monoclinic NbPO5 in C2/c by HSE06 → calculated minimum direct band gap 4.312 eV
trigonal AlInScN3 in P3m1 by GW (G0W0 from PBEsol) → calculated minimum direct band gap 3.520 eV